{"compound": "Hg1 Se1 Te1 Zn1", "space_group": "P3m1, No. 156", "system": "(11-20) facet, slab thickness = 6.4 Å", "method": "HSE06", "calculated E_gap [eV]": 2.12}
{"compound": "Ag1 In3 Pt2 Y3", "space_group": "P-62m, No. 189", "system": "(10-10) facet, slab thickness = 20.0 Å", "method": "HSE06", "calculated E_gap [eV]": 0.00}
{"compound": "N1 Nb1 Zr1", "space_group": "P4/nmm, No. 129", "system": "(100) facet, slab thickness = 4.9 Å", "method": "HSE06", "calculated E_gap [eV]": 0.00}
{"compound": "LaTaN2O", "space_group": "Pbcm", "system": "(010) surface, 5.6 Å film", "method": "HISS", "calculated E_gap [eV]": 3.64, "experiment": "bulk LaTaN2O (perovskite): optical gap 2.0 eV (powder, 298 K, diffuse reflectance onset)"}
{"compound": "Au2 Ba1 Ca2", "space_group": "Cmc21, No. 36", "system": "(010) facet, slab thickness = 14.6 Å", "method": "HSE06", "calculated E_gap [eV]": 0.00}
{"compound": "Ag1 Ca2 N1", "space_group": "Cmcm, No. 63", "system": "(001) facet, slab thickness = 4.9 Å", "method": "r²SCAN", "calculated E_gap [eV]": 0.00}
{"compound": "Au2 Rh1 Sr8", "space_group": "C2/m, No. 12", "system": "(110) facet, slab thickness = 7.6 Å", "method": "PBEsol", "calculated E_gap [eV]": 0.00}
{"compound": "InSiS3", "space_group": "P-31m", "method": "r²SCAN+D3(BJ)", "calculated E_gap [eV]": 1.67}
{"compound": "As1 Bi1 Ca2 Cd1", "space_group": "Cmc21, No. 36", "system": "(100) facet, slab thickness = 6.7 Å", "method": "HISS+SOC", "calculated E_gap [eV]": 0.40}
{"compound": "SrNi4Ga2", "space_group": "I4/mcm", "system": "(101) surface, 7.9 Å film", "method": "HSE06", "calculated E_gap [eV]": 0.00}
{"compound": "Mn2 Si1 W1", "space_group": "Fm-3m, No. 225", "system": "(110) facet, slab thickness = 10.1 Å", "method": "HSE06", "calculated E_gap [eV]": 0.00}
{"compound": "Al1 In1 Te3", "space_group": "R3m, No. 160", "method": "HSE06+D3(BJ)", "calculated E_gap [eV]": 0.00}
{"compound": "C5 Hf4 Mo1 N1 Nb1", "space_group": "P1, No. 1", "method": "HISS+SOC", "calculated E_gap [eV]": 0.00}
{"compound": "Rh5 Ti1", "space_group": "Cmmm, No. 65", "system": "(100) facet, slab thickness = 3.8 Å", "method": "r²SCAN+D3(BJ)", "calculated E_gap [eV]": 0.00}
{"compound": "Co2 Ir1 Ni1", "system": "(11-20) slab, about 8 Å thick, with platinum in place of the outermost cobalt", "method": "HISS", "calculated E_gap [eV]": 0.00}
{"compound": "As2 Ba1 O8 Zr1", "space_group": "C2/m, No. 12", "method": "r²SCAN", "calculated E_gap [eV]": 4.40}
{"compound": "Sb2 Sr1 Zn1", "space_group": "Pnma, No. 62", "system": "(001) facet, slab thickness = 11.0 Å", "method": "r²SCAN", "calculated E_gap [eV]": 0.00}
{"compound": "Au5 Mg1 Sr1", "space_group": "I-4m2, No. 119", "system": "(100) facet, slab thickness = 3.6 Å", "method": "HSE06", "calculated E_gap [eV]": 0.00}
{"compound": "Ni3B", "space_group": "I-42m", "method": "PBEsol+DMFT", "calculated E_gap [eV]": 0.00, "experiment": "Ni3B (Pnma): band gap 0 eV (a metal, no gap)"}
{"compound": "Ge1 La1 Rh1", "space_group": "P63/mmc, No. 194", "system": "(11-20) facet, slab thickness = 6.4 Å", "method": "HSEsol", "calculated E_gap [eV]": 0.00}
{"compound": "Hf2 S3 Te1", "space_group": "C2/m, No. 12", "method": "rVV10", "calculated E_gap [eV]": 0.00}
{"compound": "H1 K1 Pd1", "space_group": "Cmcm, No. 63", "method": "HISS+SOC", "calculated E_gap [eV]": 1.93}
{"compound": "Al5 V1", "system": "(10-10) slab, ~13 Å slab cut parallel to the {11-20} planes of the hexagonal parent structure", "method": "PBEsol", "calculated E_gap [eV]": 0.00}
{"compound": "RbAlS2", "space_group": "Ama2", "method": "HSE12+SOC", "calculated E_gap [eV]": 4.58}